| Formula | Space group | System | Method | Cell volume per atom [Å3/atom] |
|---|---|---|---|---|
| zinc-blende Si₀.₅Ge₀.₅ | No. 216 | -0.75% biaxial strain in the (001) plane | r2SCAN meta-GGA | 21.1 |